Compound & Space group & System & Theory & Remark & Result \\
\hline
alpha-Al2O3 & R-3c & S on O's site, charge +1, spin 1/2, about C2 symmetry, nucleus: O with 4 Al at 1.87 to 2.00 Å, 2.67 Å from the atom with the most spin, mean of 2 alike & r2SCAN on HSE06 geometries & this charge is never the stable one; in a test radical the isotropic part was over 25% off the all-electron value & ¹⁷O A$_{iso}$ -9.42 MHz; anisotropic ¹⁷O hyperfine coupling constant b (A∥ = a + 2b) -7.95 MHz \\
monoclinic ZrO2 & P21/c & Cl on O's site next to La on Zr's site, charge +1, spin 1/2, on the O site with 3 Zr at a mean 2.09 Å, about C1 symmetry, nucleus: O with 3 Zr at 2.03 to 2.18 Å, 2.65 Å from the atom with the most spin & HSE06 & this charge is never the stable one & ¹⁷O A$_{iso}$ -8.11 MHz; anisotropic ¹⁷O hyperfine coupling constant b (A∥ = a + 2b) -7.58 MHz; ¹⁷O C$_Q$ -0.80 MHz; EFG asymmetry parameter η 0.55; net unpaired spin inside the atomic Voronoi polyhedron 0.042 electrons; integrated s spin density inside the atomic PAW sphere 0.001 electrons \\